DFT results

[r²SCAN+rVV10] Mn₅Sb₃O₁₆ [P1̄]: magnetic moment = 0.75 Bohr magnetons per atom